{"compound": "ScB6N7", "space_group": "Fmm2", "method": "r2SCAN+D3(BJ)", "hole mass (harmonic mean over directions) [m_e]": 1.046}
{"compound": "Sn₃CuO₄", "space_group": "R3m, No. 160", "system": "under an applied pressure of 1 GPa", "method": "rev-vdW-DF2", "volume [Å³ per atom]": 16.5}